Simulation summary

rubidium sulphide (space group #62); r2SCAN meta-GGA; net magnetic moment: 0.00 μB per atom
Zn2Co3O8 (space group #186); r2SCAN meta-GGA (remark: the magnetic order is undecided); net magnetic moment: 0.23 μB per atom